Computed values

compound; system; method; remark; result
fluorine-terminated (101) surface of α-cristobalite SiO₂ with 4.9 F atoms/nm²; "N atom (bonded to 2 C and Hf; one of 3 alike) of intact adsorbed Hf(NEtMe)4, adsorbed at a surface density of 0.61 × 10¹⁴ per cm²"; r2SCAN ΔSCF on r2SCAN+rVV10 geometries; its lab check passed, but had no case like this; core-level N 1s binding energy (from the vacuum level of the adsorbate-free surface, calibrated to one measured line) 403.35 eV
hydroxylated β-Ga₂O₃(010) at a terminal OH coverage of 5.8 nm⁻² and a bridging OH coverage of 5.8 nm⁻²; "N atom (in C6H18N3Ti; bonded to 2 C and Ti, and to Ga of the surface) of the adsorbed product of the step O-H* + Ti(NMe2)4 → O-Ti(NMe2)3* + HNMe2, adsorbed at a surface density of 0.73 × 10¹⁴ per cm²"; PBEsol ΔSCF on r2SCAN+rVV10 geometries; "its lab check passed, but had no case like this; the product may have lower forms"; core-level N 1s binding energy (from the vacuum level of the adsorbate-free surface, calibrated to one measured line) 402.93 eV
OH-terminated m-ZrO₂(-111) (4.5 bridging OH nm⁻²); "N atom (bonded to 2 C and Si, and to Zr of the surface; one of 2 alike) of intact adsorbed SiH(NMe2)3, adsorbed at a surface density of 0.75 × 10¹⁴ per cm²"; r2SCAN ΔSCF on r2SCAN+rVV10 geometries; "its lab check passed, but had no case like this; a bond of the surface opens"; core-level N 1s binding energy (from the vacuum level of the adsorbate-free surface, calibrated to one measured line) 403.90 eV
pristine anatase TiO₂(101); "N atom (bonded to H and 2 C; donating an H bond to O) of intact adsorbed pyrrole, adsorbed at a surface density of 0.86 × 10¹⁴ per cm²"; PBEsol ΔSCF on r2SCAN+rVV10 geometries; -; core-level N 1s binding energy (from the vacuum level of the adsorbate-free surface, calibrated to one measured line) 405.43 eV
clean GaN(10-10); "N atom (bonded to 2 C and Ti, and to Ga of the surface; one of 2 alike) of intact adsorbed Ti(NMe2)4, adsorbed at a surface density of 1.01 × 10¹⁴ per cm²"; r2SCAN ΔSCF on r2SCAN+rVV10 geometries; "its lab check passed, but had no case like this; partly dissociated, with a bond stretched by over 18%"; "core-level N 1s binding energy (from the vacuum level of the adsorbate-free surface, calibrated to one measured line) 403.54 eV; core-level N 1s binding-energy shift (relative to the substrate's own line) 1.75 eV; initial-state part of the N 1s shift (relative to the substrate's own line) 0.91 eV; final-state (screening) part of the N 1s shift (relative to the substrate's own line) 0.84 eV"
beta-Si₃N₄ (0001) (clean surface); "surface N atom (bonded to 2 Si, and to Hf of the adsorbate; 0.2 Å below the adsorbate-free surface's top heavy atom; one of 3 alike) beside intact adsorbed HfCp(NMe2)3, adsorbed at a surface density of 0.67 × 10¹⁴ per cm²"; HSE06 ΔSCF on r2SCAN+rVV10 geometries; "its lab check passed, but had no case like this; the surface is metastable, as it has a lower form; partly dissociated, with a bond stretched by over 18%; at best metastable, as a reacted form is lower"; "core-level N 1s binding energy (from the vacuum level of the adsorbate-free surface, calibrated to one measured line) 401.99 eV; core-level N 1s binding-energy shift (relative to the substrate's own line) -0.67 eV"
clean AlN(10-10); "surface N atom (bonded to 3 Al, and to Si of the adsorbate; 0.1 Å above the adsorbate-free surface's top heavy atom) beside reacted SiH3(NiPr2) (split into C6H16NSi (on Al and N) and H (on Al)), adsorbed at a surface density of 1.08 × 10¹⁴ per cm²"; PBEsol ΔSCF on r2SCAN+rVV10 geometries; "its lab check passed, but had no case like this; other products may be lower"; "core-level N 1s binding energy (from the vacuum level of the adsorbate-free surface, calibrated to one measured line) 402.34 eV; core-level N 1s binding-energy shift (relative to the substrate's own line) 0.99 eV"
fluorine-terminated m-HfO₂(001) with a bridging F density of 7.6 nm⁻²; "N atom (bonded to 2 H and N, and to Hf of the surface; donating an H bond to F; one of 2 alike) of intact adsorbed N2H4, adsorbed at a surface density of 0.95 × 10¹⁴ per cm²"; HSE06 ΔSCF on r2SCAN+rVV10 geometries; "its lab check passed, but had no case like this; one of several forms of this termination; the surface is metastable, as it has a lower form"; core-level N 1s binding energy (from the vacuum level of the adsorbate-free surface, calibrated to one measured line) 407.21 eV
clean TiN(100); "N atom (in C10H24N3W; bonded to 2 C and W, and to Ti of the surface) of the adsorbed product of the step W(NtBu)2(NMe2)2 → W(NtBu)2(NMe2)* + NMe2*, adsorbed at a surface density of 0.86 × 10¹⁴ per cm²"; r2SCAN ΔSCF on r2SCAN+rVV10 geometries; "its lab check passed, but had no case like this; the product may have lower forms"; "core-level N 1s binding energy (from the Fermi level, calibrated to one measured line) 399.22 eV; core-level N 1s binding-energy shift (relative to the substrate's own line) 2.00 eV; initial-state part of the N 1s shift (relative to the substrate's own line) 1.06 eV; final-state (screening) part of the N 1s shift (relative to the substrate's own line) 0.94 eV"